DFT (r2SCAN) run on Ca6AsNSb2 (Fm-3m) finished: me* = 0.27 m₀
DFT (LDA) run on BiSbSeTe2 (R3m), 2D sheet, 2 ML finished: me* = 0.08 m₀
DFT (PBE) run on MgCdSnGeO6 (R3) finished: me* = 0.23 m₀
PBEsol+D3(BJ) run on CsPbCl2F (Cmmm) finished: me* = 0.31 m₀
mBJ run on AlP3O9 (Cc) finished: me* = 0.68 m₀
DFT (r2SCAN) run on Pb3Sn2Se4S (Cm) finished: me* = 0.14 m₀
DFT (LDA) run on In2SeS (R3m), 2D sheet, 2 ML finished: me* = 0.17 m₀
DFT (PBEsol) run on Sn2GeSiO8 (Pm) finished: me* = 0.24 m₀
r2SCAN+D3(BJ) run on HfSSe (P21/m), sheet, 3 layers (remark: doubtful: the result may have an error that comes from the set-up or the analysis) finished: me* = 0.43 m₀
revTPSS run on Ca3AsPO8 (R3m) finished: me* = 0.48 m₀
optB88-vdW run on SnBiSbTe4 (R3m) finished: me* = 0.13 m₀
r2SCAN+D3(BJ) run on Sn2GeSi (R3m) (remark: doubtful: the gap is so narrow that the bands may be inverted) finished: me* = 0.02 m₀
PBE+D2 run on GeSb2Se2Te2 (R3m), 2D sheet, layer count 1 finished: me* = 0.13 m₀
DFT (PBE) run on B3C6PN2 (P1) finished: me* = 0.43 m₀
DFT (PBEsol) run on Mg5ZnS2Se3Te (Pm) finished: me* = 0.19 m₀
rev-vdW-DF2 run on GeTiO3 (R-3) finished: me* = 1.55 m₀
optB88-vdW run on HfZrCl8 (P2) (remark: doubtful) finished: me* = 5.67 m₀
DFT (PBEsol) run on TiS3, 2D sheet (remark: doubtful: the gap is so narrow that the bands may be inverted) finished: me* = 0.54 m₀
DFT (LDA) run on δ-GaSe (P63mc), 2D sheet, 2 ML finished: me* = 0.13 m₀
DFT (PBEsol) run on AlIn3P2AsSb (Pmm2) (remark: doubtful: the gap is so narrow that the bands may be inverted) finished: me* = 0.04 m₀
PBE+D3 run on CdZnBr4 (C2/m) finished: me* = 0.26 m₀
DFT (LDA) run on ZrSiN2O (Cc) finished: me* = 2.29 m₀
DFT (PBE) run on 2H-CdI2 finished: me* = 0.45 m₀
DFT (PBEsol) run on In2GaAl2As5 (Cm) finished: me* = 0.04 m₀
rVV10 run on WMoO6 (Pm), sheet, 1 layer finished: me* = 0.53 m₀
DFT (LDA) run on Sc2AlN3 (Immm) (remark: doubtful) finished: me* = 0.30 m₀
DFT (PBE) run on SnGeSi4O12 (C2) finished: me* = 0.66 m₀
DFT (PBE) run on double perovskite K2AgSbCl6 finished: me* = 0.36 m₀
r2SCAN+D3(BJ) run on W3S4Se2 (Cm) finished: me* = 0.57 m₀
DFT (PBEsol) run on AlInGa2Zn2O8 (C2/m) finished: me* = 0.24 m₀
PBE+D3(BJ) run on In4Al3GaS2Se6 (P3m1) (remark: doubtful) finished: me* = 0.15 m₀
DFT (PBE) run on Cs3RbCl2Br2 (I4/mmm) finished: me* = 0.41 m₀